First-principles data

Q: What does r²SCAN give for cubic TiNb(110) surface [Pm-3m] (18.2 Å film)?
A: The electronic density of states near the Fermi level (within about 0.2 eV) is 1.700 states/eV per atom.

Q: What does HSE06 give for the (11-20) surface of Sc4ZnC2Bi [P-6m2] (6.7 Å film)?
A: The electronic density of states near the Fermi level (within about 0.2 eV) is 0.203 states/eV per atom.

Task: estimate the r2SCAN-L result for a (100)-oriented slab of Sc5GeS5 (about 11 Å thick (on the ordered crystal's own axes)).
Answer: electronic density of states near the Fermi level (within about 0.2 eV) 0.390 states/eV per atom

Q: What does BEEF-vdW give for tetragonal Sc4Rh3Cu(110) surface [P4/mmm] (11.2 Å film)?
A: The electronic density of states near the Fermi level (within about 0.2 eV) is 0.731 states/eV per atom.

Q: What does r²SCAN give for tetragonal CaRh2GeP(100) surface [I4mm] (4.0 Å film)?
A: The electronic density of states near the Fermi level (within about 0.2 eV) is 0.515 states/eV per atom.

Q: What does r²SCAN give for rhombohedral SrMgAuAg(11-20) surface [R3m] (11.7 Å film)?
A: The electronic density of states near the Fermi level (within about 0.2 eV) is 0.380 states/eV per atom.

Q: What does r²SCAN give for a (010)-oriented slab of TaW2Mo (about 11 Å thick (on the ordered crystal's own axes))?
A: The electronic density of states near the Fermi level (within about 0.2 eV) is 0.582 states/eV per atom.

Q: What does r²SCAN give for monoclinic Zr2PtGe2(001) surface [C2/m] (17.4 Å film)?
A: The electronic density of states near the Fermi level (within about 0.2 eV) is 0.598 states/eV per atom.

Task: estimate the PBEsol result for the (110) surface of Pd8ZnIn2 [C2/m] (11.7 Å film).
Answer: electronic density of states near the Fermi level (within about 0.2 eV) 0.460 states/eV per atom

Q: What does AM05 give for monoclinic MgRuO4(001) surface [P2/c] (7.6 Å film)?
A: The electronic density of states near the Fermi level (within about 0.2 eV) is 0.616 states/eV per atom.

Task: estimate the PBEsol result for tetragonal IrNi5Zn4(101) surface [P4/mmm] (5.2 Å film) (remark: doubtful: the cells may differ in a second way, such as a distortion that only some of them made, so their differences needn't come from the stated change).
Answer: electronic density of states near the Fermi level (within about 0.2 eV) 0.930 states/eV per atom

Q: What does OFR2 give for the (101) surface of ZrV2Ga4 [I4/mmm] (12.0 Å film)?
A: The electronic density of states near the Fermi level (within about 0.2 eV) is 0.644 states/eV per atom.

Q: What does HSE06 give for tetragonal Ti6RhCu(100) surface [I4/mmm] (10.6 Å film)?
A: The electronic density of states near the Fermi level (within about 0.2 eV) is 0.707 states/eV per atom.

Task: estimate the PBEsol+SOC result for a (001)-oriented slab of Pt6Ni2Al (about 8 Å thick (on the ordered crystal's own axes), with Pd for the outermost Pt).
Answer: electronic density of states near the Fermi level (within about 0.2 eV) 1.295 states/eV per atom, highest spin moment of any atom 0.251 μB and maximum on-site orbital magnetic moment (absolute value) 0.019 μB

Q: What does PBEsol give for tetragonal Sc3Ru2Ga(101) surface [P4/mmm] (12.2 Å film)?
A: The electronic density of states near the Fermi level (within about 0.2 eV) is 0.612 states/eV per atom.

Q: What does SOGGA give for the (110) surface of Ba3Rh [Cmcm] (12.2 Å film)?
A: The electronic density of states near the Fermi level (within about 0.2 eV) is 0.976 states/eV per atom.